First-principles data

We ran HSE06 on HoLiO₂ (P2₁/c, monoclinic) and found that its density is 6.66 g/cm^3 and its decomposition energy (negative if stable) is 9 meV per atom.
We ran r2SCAN+U on cobalt trifluoride (CoF₃) (C222₁, orthorhombic) and found that its density is 4.25 g/cm^3 and its decomposition energy (negative if stable) is 14 meV per atom. Experimentally, CoF3 (hexagonal, R-3c) has a density of 3.88 g/cm³.
When TiRuF8 (P21/c) is calculated with r2SCAN+U, the density is 3.82 g/cm^3 and the decomposition energy (negative if stable) is 31 meV per atom.
When KPSr (F4̄3m, cubic) is calculated with r2SCAN, the density is 2.58 g/cm^3 and the atomization energy per atom is 2.85 eV/atom.
We ran LDA on BiClHgS₂ (P2₁/m, monoclinic) and found that its density is 6.80 g/cm^3.
We ran r2SCAN on orthorhombic perovskite F₃NaV and found that its density is 3.60 g/cm^3, its decomposition energy (negative if stable) is -11 meV per atom and its atomization energy per atom is 4.71 eV/atom.
When CuMnTe₂Tl (I4̄m2, tetragonal) is calculated with r2SCAN+rVV10, the density is 7.33 g/cm^3, the decomposition energy (negative if stable) is -19 meV per atom and the atomization energy per atom is 3.36 eV/atom.
When CInSc₂ MAX phase is calculated with r2SCAN, the density is 4.85 g/cm^3, the decomposition energy (negative if stable) is 4 meV per atom, the atomization energy per atom is 5.20 eV/atom and the total DOS at the Fermi energy is 0.26 per eV per atom.